According to r²SCAN+rVV10, tetragonal Mg2O6TiZr [I4/m, #87] has a volume of 11.3 Å³/atom.
According to DFT (PBE), monoclinic IrPt7Si8 [Pm, #6] (biaxial ε∥ = +1.5%, (100) plane) has a volume of 15.5 Å³/atom.